Pd₂Si (No. 189), Y dissolved, rich limits set by the pure elements or spontaneous vacancies, ignoring other compounds; optB86b-vdW on r²SCAN geometries (remark: the same calculation in r2SCAN missed its lab check); equilibrium activation energy of diffusion by Pd vacancies, from its most stable site (Pd-rich) 3.87 eV; equilibrium activation energy of diffusion by Pd vacancies, from its most stable site (Si-rich) 1.65 eV